Calculated properties

Ca5Ga2N4 (Cmce); r2SCAN; highest phonon frequency ω_max: 578 cm^-1; centroid of the phonon DOS: 271 cm^-1; Debye temperature from the first moment of the phonon density of states: 519 K; maximum phonon gap: 13 cm^-1; energy of zero-point lattice vibrations: 50.3 meV/atom; cv at 298 K: 0.590 J/(g K)
WFe2 (P63/mmc); r2SCAN; highest phonon frequency ω_max: 434 cm^-1; centroid of the phonon DOS: 207 cm^-1; Debye temperature from the first moment of the phonon density of states: 397 K; maximum phonon gap: 8 cm^-1; energy of zero-point lattice vibrations: 38.5 meV/atom; cv at 298 K: 0.230 J/(g K)
O7SbTb3 (No. 63); r2SCAN; highest phonon frequency ω_max: 787 cm^-1; centroid of the phonon DOS: 334 cm^-1; Debye temperature from the first moment of the phonon density of states: 641 K; maximum phonon gap: 0 cm^-1; energy of zero-point lattice vibrations: 62.1 meV/atom; cv at 298 K: 0.303 J/(g K)
LaPS (No. 62); r2SCAN; highest phonon frequency ω_max: 443 cm^-1; centroid of the phonon DOS: 201 cm^-1; Debye temperature from the first moment of the phonon density of states: 385 K; maximum phonon gap: 66 cm^-1; energy of zero-point lattice vibrations: 37.3 meV/atom; cv at 298 K: 0.338 J/(g K)
copper silver sulfide (AgCuS) (No. 63); r2SCAN; highest phonon frequency ω_max: 362 cm^-1; highest long-wavelength LO phonon frequency ωLO: 311 cm^-1; centroid of the phonon DOS: 153 cm^-1; Debye temperature from the first moment of the phonon density of states: 293 K; maximum phonon gap: 66 cm^-1; energy of zero-point lattice vibrations: 28.4 meV/atom
ordered Sr0.5Ca0.5GaN (No. 99); r2SCAN; highest phonon frequency ω_max: 720 cm^-1; centroid of the phonon DOS: 241 cm^-1; Debye temperature from the first moment of the phonon density of states: 462 K; maximum phonon gap: 173 cm^-1; energy of zero-point lattice vibrations: 44.8 meV/atom; cv at 298 K: 0.441 J/(g K)
Al3Mn2 (No. 213); r2SCAN; highest phonon frequency ω_max: 374 cm^-1; centroid of the phonon DOS: 237 cm^-1; Debye temperature from the first moment of the phonon density of states: 455 K; maximum phonon gap: 0 cm^-1; energy of zero-point lattice vibrations: 44.1 meV/atom; cv at 298 K: 0.582 J/(g K)
CuLa4O7 (No. 12); r2SCAN; highest phonon frequency ω_max: 576 cm^-1; highest long-wavelength LO phonon frequency ωLO: 576 cm^-1; centroid of the phonon DOS: 267 cm^-1; Debye temperature from the first moment of the phonon density of states: 512 K; maximum phonon gap: 0 cm^-1; energy of zero-point lattice vibrations: 49.6 meV/atom
Mg2TeSe (R3m); r²SCAN+rVV10; highest phonon frequency ω_max: 329 cm^-1; highest long-wavelength LO phonon frequency ωLO: 329 cm^-1; centroid of the phonon DOS: 175 cm^-1; Debye temperature from the first moment of the phonon density of states: 335 K; maximum phonon gap: 81 cm^-1; energy of zero-point lattice vibrations: 32.5 meV/atom
Gd6IrO12 (No. 148); r2SCAN; highest phonon frequency ω_max: 697 cm^-1; centroid of the phonon DOS: 310 cm^-1; Debye temperature from the first moment of the phonon density of states: 594 K; maximum phonon gap: 38 cm^-1; energy of zero-point lattice vibrations: 57.6 meV/atom; cv at 298 K: 0.289 J/(g K)
AgO6SbSr3 (No. 167); r2SCAN; highest phonon frequency ω_max: 633 cm^-1; centroid of the phonon DOS: 274 cm^-1; Debye temperature from the first moment of the phonon density of states: 525 K; maximum phonon gap: 24 cm^-1; energy of zero-point lattice vibrations: 50.9 meV/atom; cv at 298 K: 0.392 J/(g K)
MgNb4O10 (No. 1); r2SCAN; highest phonon frequency ω_max: 874 cm^-1; highest long-wavelength LO phonon frequency ωLO: 872 cm^-1; centroid of the phonon DOS: 381 cm^-1; Debye temperature from the first moment of the phonon density of states: 730 K; maximum phonon gap: 0 cm^-1; energy of zero-point lattice vibrations: 70.8 meV/atom